Task: estimate the HSE06 (partly with r2SCAN force constants) + T-matrix and Boltzmann transport result for a substitutional Ti atom (TiSi) in diamond cubic elemental silicon (neutral charge state, defect density 1×10²⁰ cm⁻³) (remark: the same calculation in r2SCAN missed its lab check; from a small supercell, whose images affect the defect strongly).
Answer: phonon thermal conductivity at 300 K with mean free paths limited to 20 nm by boundary scattering 12.7 W/m·K, phonon thermal conductivity at 300 K with mean free paths limited to 100 nm by boundary scattering 23.8 W/m·K and phonon thermal conductivity at 300 K with mean free paths limited to 1000 nm by boundary scattering 37.8 W/m·K

Task: estimate the HSE06 (partly with r2SCAN force constants) + T-matrix and Boltzmann transport result for a P substitutional on Ga (PGa) in β-gallium sesquioxide (1 × 10²⁰ cm⁻³ defects of charge +2 on tetrahedral Ga sites, excluding scattering by free carriers, b < c < a setting) (remark: the same calculation in r2SCAN missed its lab check on dopants that give free carriers; the defect's scattering is probably a little low).
Answer: a-axis phonon thermal conductivity at 300 K 10.4 W/m·K, κ_ph (∥ b, T = 300 K) 16.2 W/m·K and lattice thermal conductivity perpendicular to the ab plane at 300 K 14.3 W/m·K